First-principles data

| crystal | symmetry | functional | remark | result |
|---|---|---|---|---|
| HfCo2In | Fm-3m | HSE06 | doubtful | V/N 16.3 A^3/atom |
| Mg4Rh3Ni | R-3m | LDA+SOC | - | DOS within ~0.2 eV of EF 0.530 states/eV per atom |
| HgZn2SSe2 | P3m1 | r²SCAN+D3(BJ)+SOC | - | V/N 23.2 A^3/atom |
| Pt2CuZn | Cmmm | HSE06 | - | ΔEf -0.48 eV atom⁻¹ |